Computed values

formula  symmetry  case  method  Young's modulus (at small strain) [GPa]
cubic W  Im-3m, No. 229  tensile axis ∥ [100], all other σij = 0  r2SCAN  461